Simulation summary

[HISS] (11-20) LaPt2Ga surface in #194, slab thickness = 10.9 Å (remark: doubtful: it includes the strain energy of another functional's geometry): surface energy = 1.26 J/m²
[DFT-PBEsol] Ba4Pt4Ga6SnPb in P1: electronic density of states near the Fermi level (within about 0.4 eV) = 0.515 states/eV per atom, E_mix (ref. Ba2Pt2Ga3Sn and Ba2Pt2Ga3Pb, both Cm) = 0.287 meV/atom
[r²SCAN+D3(BJ)] TiPtSTe3 in P3m1, neutral Pt-on-Ti antisite, 24-atom cell: average displacement of first-nearest-neighbor atoms away from the defect site = -0.059 Å, largest host-atom relaxation distance = 0.083 Å
[MS0] KNaMg2Bi2 in #99, neutral vacancy on the Mg sublattice, 24 atoms per supercell (remark: doubtful): total spin moment per cell = 0.234 Bohr magnetons, largest atomic spin magnetic moment = 0.033 Bohr magnetons
[DFT-PBEsol] Mn2ZnC in #160: volume per atom = 10.6 A^3/atom
[r²SCAN+D3(BJ)] Mg2BrI3 in #6, sheet, number of layers: 2: cleavage energy = 0.19 J/m²
[DD-r²SCANH] wolframite-type indium vanadate: computed widest band gap in the vicinity of the Fermi level = 3.425 eV, computed ε(lowest unoccupied) − ε(highest occupied) = 3.425 eV
[PET-MAD-S 1.6 (machine-learned potential)] KScSe2 in #160: formation energy per atom = -1.88 eV per atom
[rVV10] W3SnS4Se4 in #6, P-for-S substitution (site 1 of 4), site fraction 1/8: electronic density of states near the Fermi level (within about 0.4 eV) = 0.348 states/eV per atom
[DFT-PBEsol] W3GaAl3Ge2 in #5: lowest zone-center optical phonon frequency (negative if imaginary) = 65.84 cm-1
[DFT-r2SCAN] Ga3PSb2 in #146, In-for-Ga substitution (site 3 of 4), site fraction 1/24: ΔE_sub = 0.36 eV
[DD-PBE0] Ga2GeO5 in #58, W-for-Ge substitution, site fraction 1/4 (remark: doubtful: differences from other cells or methods may come from unequal k-meshes, smearings or other settings): largest atomic spin magnetic moment = 0.949 Bohr magnetons